Simulation summary

crystal & space group & functional & result \\
\hline
NaLi5Zn3S6 & P31m & DFT (r2SCAN) & electronic dielectric constant 4.51; frequency of the lowest Γ-point optical mode 107 cm⁻¹; max. Gamma-point phonon frequency (incl. LO/TO splitting) 478 cm⁻¹; mean polar phonon frequency 216 cm⁻¹ \\
RbLuF4 & Pnma & DFT (r2SCAN) & electronic dielectric constant 2.18; frequency of the lowest Γ-point optical mode -19 cm⁻¹; max. Gamma-point phonon frequency (incl. LO/TO splitting) 494 cm⁻¹ \\